Computed values

[HSE06 on r2SCAN geometries] amorphous 3:1:1 indium-gallium-zinc oxide, O atom (neighbours Zn at 1.93 Å (which has 4 O), In at 2.04 Å (4 O), In at 2.21 Å (5 O), In at 2.30 Å (5 O); 2.46 Å from the defect) at an O vacancy (charge +1; the missing O was bonded to 2 In and 1 Ga; nearest metals In at 1.7 Å, Ga at 2.0 Å, In at 2.3 Å, In at 3.0 Å and In at 3.4 Å) (remark: not checked against measurements; a learned potential made the glass; it may ionize in a larger cell; this form is never the stable one in HSE06): ¹⁷O a_iso = -83.0 MHz, ¹⁷O hyperfine tensor eigenvalue closest to zero = -63.0 MHz, ¹⁷O hyperfine tensor eigenvalue of second-largest magnitude = -64.0 MHz, largest-magnitude principal value of the ¹⁷O hyperfine tensor = -121 MHz
[PBEsol on rescaled r2SCAN geometries] TiSi2 in #70, freestanding 1.07 nm thick membrane with (001) surface orientation, made, lattice parameters ordered a < b < c, thickness 5 atomic layers, top face covered with an ordered layer of adsorbed hydrogen at 5.1 atoms/nm², [1-10] transport at 300 K (remark: not checked against measurements; for the clean film: functionals differ widely on its moments): G_bal/G_bal,clean along the same crystal direction = 0.915
[ωB97M-V//r2SCAN+rVV10] NiCl2 bulk phase in R-3m, etch reaction NiCl2(s) + 2 HCOOH(g) → Ni(HCOO)2(g) + 2 HCl(g) (remark: only r2SCAN+rVV10 has a lab check's verdict; another spin state is close in energy): total reaction energy per atom removed = 2.94 eV
[rev-vdW-DF2 on r2SCAN+rVV10 geometries] free-standing h-BN monolayer with one hexagonal ring removed and its 6 rim atoms each terminated with one H, plus one Ir adatom (remark: the same calculation in r2SCAN+rVV10 missed its lab check; a lower state that displaces an atom of the sheet isn't counted): −ΔE_ads at the most stable site, relative to the free atom = 1.31 eV, energy at the global minimum site vs. adatom on the pristine sheet = -0.32 eV
[hybrid DFT (HSE06)] hexagonal La2O3 in #164, Zr incorporated on the La sublattice, N↑ − N↓ equivalent to 1 μB at q = 0 and 0 μB at q = -1: generalised configuration coordinate offset ΔQ between the 0 and -1 charge states = 2.59 amu^½ Å, max. atomic displacement, 0/-1 = 0.10 angstrom
[BEEF-vdW on rev-vdW-DF2 geometries] Ta(110) (clean surface), ordered monolayer of the phosphonic acid C12H27O3P (R-PO(OH)2 → RPO3* + H2, R = dodecyl) (remark: not checked against measurements; a small difference, which magnifies errors): differential reaction energy per molecule from 3.72 to 4.35 molecules/nm² (negative = favorable) = -4.0 eV, differential reaction energy per molecule from 4.35 to 5.21 molecules/nm² (negative = favorable) = -0.7 eV
[r2SCAN + Boltzmann transport with a constant mean free path] LiMg2Ga in #225, r2SCAN-optimized geometry (remark: this method missed its lab check; the bands' parts of the mean Hall coefficient nearly cancel, so unequal scattering could change even its sign): ordinary Hall effect (OHE) coefficient at 295 K (weak field, negative for electrons) = 1.24 ×10⁻¹⁰ m³/C
[RPBE//rev-vdW-DF2] CH3C(O)2CHC(CH3)O adsorbed on the Ir (211) facet (remark: the same calculation in rev-vdW-DF2 missed its lab check): formation energy E_f with respect to gaseous CH4, H2O and H2 = 6.76 eV